crystal & space group & system & theory & remark & result \\
\hline
Ge₄LiMo₁₂S₄₂Sc₇Zn & P3 & - & DFT-r2SCAN & - & energy of formation -1.17 eV per atom \\
C₃Hf₂N₁₁NdSi₈Yb & P1 & - & DFT-HSE06 & 4f levels left out & calculated band gap 2.24 eV \\
CrNiO₄ & Cmcm & - & DFT-r2SCAN & - & shear modulus 57 GPa; Young's modulus 140 GPa \\
La₃NdNi₂O₁₂Ti₂ & P-1 & - & DFT-r2SCAN & - & shear modulus 79 GPa; Young's modulus 205 GPa \\
N₆Ta₅ & P6₃/mcm & - & Ziman's formula (on r²SCAN's electron-phonon coupling, with PBEsol's spin-orbit correction) & - & rise of the phonon-limited resistivity with temperature at 300 K 0.402 % per K \\
BCNb₂ & Cmcm & - & DFT-r2SCAN & - & bulk modulus 273 GPa \\
SnWO4 & P213 & - & r²SCAN+U & - & net moment 0.00 μB per atom \\
AsGeSi₂ & P-3m1 & - & DFT-HSE06 & - & calculated band gap 0.76 eV \\
Fe₂SbTi & Fm-3m & - & DFT-r2SCAN & - & largest atomic moment 1.72 μB; magnetisation 0.00 T; size of the spin polarisation at Fermi level 0.00 % \\
CuHgITe & Pmma & gap: HSE06, wavelength: 589, thickness: 30 & r²SCAN with spin-orbit coupling, by independent particles and with the shift to HSE06's gap, where absorption reaches 1 per μm & - & photon energy at which absorption reaches 1 per μm with spin-orbit coupling 1.92 eV \\
O₅Si₂Tl₂ & Fm-3m & - & G₀W₀@r²SCAN, with spin-orbit coupling where it matters, at 300 K & - & density-of-states mass of the holes by G0W0 6.00 mₑ \\
Ag₂CdGeTe₄ & Pc & - & r²SCAN's bands fitted to HSE06's (with spin-orbit coupling) & - & band gap of the bands used, in HSE06 with spin-orbit coupling 0.67 eV \\
Cs2AlRe(CN)6 & Fm-3m & - & r²SCAN+rVV10 & - & calculated band gap 3.09 eV \\
NaSi2P3 & Cmc21 & - & DFT-HSE06 & - & calculated least direct gap 2.17 eV; density 2.29 g/cm³; energy above competing phases 90 meV/atom \\
Bi₂Er₉Ge₂O₄₂Pt₂SiSmSn₇ & C2/m & - & DFT-r2SCAN & - & energy of formation -2.59 eV per atom \\
As₄B₃₀PSi₄ & P-1 & - & r²SCAN+rVV10 & - & energy of formation -0.19 eV per atom \\
CaCu₉Zn₄ & I4/mcm & - & DFT-r2SCAN & - & density 7.43 g/cm³; energy above competing phases 14 meV/atom; cohesive energy 3.19 eV/atom; states at Fermi level 0.33 per eV per atom \\
CaO₂Zr & P6₃/mmc & - & DFT-r2SCAN & - & energy of formation -2.97 eV per atom \\
calcite-type AlBO₃ & - & - & DFT-r2SCAN & - & mean linear thermal expansion at 300 K in the full quasi-harmonic approximation by r2SCAN 5.4 10⁻⁶/K; share of the positive part of the expansion at 300 K that modes with a negative Grüneisen parameter cancel, by r2SCAN 0.00 %; ratio of the lattice thermal conductivity to the linear expansion at 300 K in r2SCAN 8.50 MW/m \\
O₂Pd & Pa-3 & - & r²SCAN+rVV10 & - & bulk modulus 251 GPa \\
La₂Mg₂Y & R-3m & - & DFT-r2SCAN & - & density 4.41 g/cm³; cohesive energy 3.16 eV/atom; states at Fermi level 0.886 per eV per atom \\
FGe₄H₅Pd₂Rh₂Sr₅ & I-4m2 & - & DFT-PBEsol & - & shear modulus 36 GPa; Young's modulus 89 GPa \\
AuCa₂Cu₉ & P-6m2 & - & DFT-r2SCAN & - & net moment 0.00 μB per atom \\
Ni₁₃O₂₀ & P-1 & - & r²SCAN+U & - & largest atomic moment 1.55 μB; magnetisation 0.46 T; lead of parallel spins over the best other order 4 meV per magnetic atom \\